Computed values

Q: What does RPBE give for Re2NbTa2Sc [Cm, monoclinic]?
A: The density of states within about 0.4 eV of the Fermi energy is 0.504 states/eV per atom.